{"compound": "Cd2Al3GaS8", "space_group": "C2", "method": "DFT (LDA)", "effective mass of electrons [m₀]": 0.24}
{"compound": "CdMgSeTe", "space_group": "R3m", "method": "r2SCAN+rVV10", "effective mass of electrons [m₀]": 0.16}
{"compound": "Ge8Cd2SeS5Te4", "space_group": "Cm", "method": "DFT-PBEsol", "effective mass of electrons [m₀]": 0.18}
{"compound": "Ga4Sb3PS4", "space_group": "Cm", "method": "DFT-r2SCAN", "effective mass of electrons [m₀]": 0.37}
{"compound": "C4H12Cl2PtS2", "space_group": "P2_1/c", "system": "at 0.5 GPa", "method": "HSE06+D3", "effective mass of electrons [m₀]": 1.35}
{"compound": "Ga2B3N5", "space_group": "Cm", "system": "+1.5% biaxial strain in the (010) plane, other dimensions held", "method": "DFT-r2SCAN", "effective mass of electrons [m₀]": 0.44}
{"compound": "PbHgZn2Te4", "space_group": "P3m1", "method": "DFT-r2SCAN", "effective mass of electrons [m₀]": 0.47}
{"compound": "LuHI2", "space_group": "P6_3/mmc", "method": "r2SCAN-L", "effective mass of electrons [m₀]": 0.67}
{"compound": "C22H10Cl4N2", "space_group": "P-1", "system": "at 2 GPa", "method": "PBEsol+D3(BJ)", "effective mass of electrons [m₀]": 1.63}
{"compound": "Sb3Ga2P2As3", "space_group": "Cm", "method": "DFT-r2SCAN", "remark": "doubtful: it relaxed to a cell whose proportions differ from the given one's by over 8%", "effective mass of electrons [m₀]": 0.52}
{"compound": "Ga3Al5PAs7", "space_group": "R3m", "system": "at 4.5 GPa", "method": "DFT-PBEsol", "effective mass of electrons [m₀]": 0.32}
{"compound": "RaAs2O6", "space_group": "P-31m", "method": "SOGGA", "effective mass of electrons [m₀]": 0.40}
{"compound": "Ba4HfSn2RuO12", "space_group": "R-3m", "method": "DFT-r2SCAN", "remark": "doubtful", "effective mass of electrons [m₀]": 4.56}
{"compound": "Ba3Pb5O8", "space_group": "I4mm", "method": "PBEsol+D3(BJ)", "effective mass of electrons [m₀]": 1.16}
{"compound": "PbHg2S2Se", "space_group": "C2", "method": "rev-vdW-DF2", "effective mass of electrons [m₀]": 0.48}
{"compound": "barium dicarbide", "space_group": "C2/m", "system": "on the lattice of CaC2", "method": "DFT-PBEsol", "effective mass of electrons [m₀]": 0.36}
{"compound": "B2 strontium monoxide", "method": "rSCAN", "effective mass of electrons [m₀]": 0.51, "measured": "SrO (Fm-3m): electron mass = 0.77 m_e (polaron, Hall mobility)"}
{"compound": "ZnGa2GeO6", "space_group": "R3", "method": "DFT (LDA)", "effective mass of electrons [m₀]": 0.24}
{"compound": "C2H6O6", "space_group": "P2_1/c", "system": "at 1.5 GPa", "method": "optPBE-vdW", "effective mass of electrons [m₀]": 4.06}
{"compound": "C11H12FIN4O3", "space_group": "P1", "method": "HSE06+D3", "effective mass of electrons [m₀]": 1.85}
{"compound": "lead sulphide", "space_group": "P6_3mc", "system": "-1% biaxial strain in the (0001) plane", "method": "GLLB-SC", "effective mass of electrons [m₀]": 0.24, "measured": "unstrained PbS (halite, Fm-3m): electron mass = 0.16 m_e"}
{"compound": "CuAgSbO3", "space_group": "Pc", "system": "on the lattice of CuAgBiO3", "method": "BEEF-vdW", "effective mass of electrons [m₀]": 1.97}
{"compound": "hafnon (hafnium(IV) silicate)", "system": "-0.5% uniaxial strain along [001]", "method": "DFT-r2SCAN", "remark": "doubtful", "effective mass of electrons [m₀]": 3.33}
{"compound": "HfO3", "space_group": "Cmcm", "system": "-1% biaxial strain in the (010) plane", "method": "r2SCAN+D3(BJ)", "effective mass of electrons [m₀]": 0.93}
{"compound": "monoclinic fergusonite lutetium orthoniobate", "method": "DFT-PBEsol", "remark": "doubtful", "effective mass of electrons [m₀]": 1.54}
{"compound": "NaLiZnS2", "space_group": "P3m1", "system": "+1.5% biaxial strain in the (0001) plane, other dimensions held", "method": "WC", "effective mass of electrons [m₀]": 0.19}
{"compound": "YGaB2O6", "space_group": "R-3", "method": "MS2", "effective mass of electrons [m₀]": 0.64}
{"compound": "BaAlBO3F2", "space_group": "P63/m", "method": "DFT-PBEsol", "effective mass of electrons [m₀]": 0.45}
{"compound": "C2H3P", "space_group": "Cmc2_1", "system": "on the lattice of C2H3As", "method": "rVV10", "effective mass of electrons [m₀]": 1.39}
{"compound": "V2S5", "space_group": "Pmmn", "method": "r2SCAN+D3(BJ)", "effective mass of electrons [m₀]": 1.31}
{"compound": "C12H12N2Te2", "space_group": "P-1", "system": "at 4 GPa", "method": "HSE06+D3(BJ)", "remark": "doubtful: the cell isn't fully relaxed", "effective mass of electrons [m₀]": 0.75}
{"compound": "PbMgS2", "space_group": "P3m1", "system": "at 8 GPa", "method": "optB86b-vdW", "effective mass of electrons [m₀]": 0.49}